DFT results

DFT (PBEsol) predicts that a neutral Mn vacancy in La2MnFeSi2 (P-4m2) (24-atom cell, from the pure elements) (remark: doubtful: it includes the strain energy of another functional's geometry) has a formation energy E_f of 1.05 eV. DFT (PBEsol) gives a neutral P interstitial in Cd2AsP3 (C2) (24-atom cell, from the pure elements) a formation energy E_f of 1.70 eV. DFT (LDA) predicts that a neutral O monovacancy (next to 3 Ru) in TiRu3O8 (No. 148) (pure-element reservoirs, 24-atom supercell) (remark: doubtful: it includes the strain energy of another functional's geometry) has a formation energy E_f of 4.55 eV. AM05 gives a neutral H self-interstitial in alpha-KHF2 (No. 140) (pure-element reservoirs, 32-atom supercell) (remark: doubtful: it includes the strain energy of another functional's geometry) a formation energy E_f of 4.36 eV. optB86b-vdW predicts that a neutral B antisite on the Al site in AlBN2 (No. 156) (pure-element reservoirs, 36-atom supercell) (remark: doubtful: it includes the strain energy of another functional's geometry) has a formation energy E_f of 0.04 eV. PET-OMAD-S (machine-learned potential) predicts that a neutral Te self-interstitial in ordered Cd0.25Hg0.75Te (No. 25) (pure-element reservoirs, 32-atom supercell) has a formation energy E_f of 1.19 eV. DFT (PBE) predicts that a neutral Ge monovacancy in GeC (No. 187) (36-atom supercell, Ge-rich conditions) (remark: doubtful: it includes the strain energy of another functional's geometry) has a formation energy E_f of 2.63 eV. optB88-vdW gives neutral N in an interstitial position in ordered W0.5Mo0.5Si2 (No. 67) (pure-element reservoirs, 36-atom supercell) (remark: doubtful: it includes the strain energy of another functional's geometry) a formation energy E_f of 2.80 eV. SCAN gives a neutral Mo monovacancy in WMoS2Te2 (No. 156) (pure-element reservoirs, 24-atom supercell) (remark: doubtful: it includes the strain energy of another functional's geometry) a formation energy E_f of 4.07 eV. DFT (r2SCAN) gives a neutral O monovacancy (site 4 of 4) in VNb2TaO8 (No. 35) (pure-element reservoirs, 24-atom supercell) a formation energy E_f of 6.56 eV. DFT (PBE) predicts that a neutral Si monovacancy (site 1 of 2) in GeSi2N4 (No. 11) (pure-element reservoirs, 28-atom supercell) has a formation energy E_f of 11.23 eV. PW91 predicts that a neutral C monovacancy in Hf2CN (No. 166) (pure-element reservoirs, 28-atom supercell) (remark: doubtful: it includes the strain energy of another functional's geometry) has a formation energy E_f of 2.14 eV. LAK gives a neutral As self-interstitial in In4AlP4As (No. 8) (pure-element reservoirs, 30-atom supercell) (remark: doubtful: it includes the strain energy of another functional's geometry) a formation energy E_f of 3.05 eV. BLYP predicts that a neutral Si antisite on the Ti site in TiSi (No. 65) (32-atom supercell, Ti-rich conditions) (remark: doubtful: it includes the strain energy of another functional's geometry) has a formation energy E_f of 2.30 eV. PET-OMat-S (machine-learned potential) predicts that a neutral Sn monovacancy in PbAl2SnO6 (No. 146) (pure-element reservoirs, 40-atom supercell) has a formation energy E_f of 4.86 eV. PET-OMat-S (machine-learned potential) predicts that a neutral Sn vacancy in rutile SnO2 (P42/mnm) (24-atom cell, Sn-rich) has a formation energy E_f of 11.68 eV. DFT (PBE) gives a neutral Zn-on-P antisite in Mg2ZnPAs (P3m1) (30-atom cell, from the pure elements) a formation energy E_f of 3.09 eV. DFT (PBEsol) predicts that a neutral N monovacancy in B1 ZrN (54-atom supercell, N-rich conditions) has a formation energy E_f of 3.82 eV. DFT (PBEsol) predicts that a neutral O monovacancy (site 3 of 3) in Sr2TiO4 (No. 71) (35-atom supercell at -0.75% equibiaxial strain parallel to (100), pure elements as reservoirs) has a formation energy E_f of 5.77 eV. DFT (PBE) predicts that a neutral N-on-P antisite in Ga2Al2N3P (P3m1) (32-atom cell, from the pure elements) (remark: doubtful: it includes the strain energy of another functional's geometry) has a formation energy E_f of -2.40 eV. PBEsol+D3 predicts that a neutral H interstitial in MgO (Fm-3m) (32-atom cell, O-rich) (remark: doubtful: it includes the strain energy of another functional's geometry) has a formation energy E_f of 3.64 eV. DFT (PBE) predicts that neutral B in an interstitial position in Na2Au2PbGe (No. 8) (pure-element reservoirs, 24-atom supercell) has a formation energy E_f of 1.97 eV. SevenNet-l3i5 (machine-learned potential) gives a neutral Al monovacancy in RuAl2 (No. 139) (27-atom supercell, Al-rich conditions) a formation energy E_f of 1.61 eV. DFT (r2SCAN) gives a neutral Ba monovacancy in BaAlBO3F2 (No. 190) (pure-element reservoirs, 48-atom supercell) a formation energy E_f of 12.76 eV.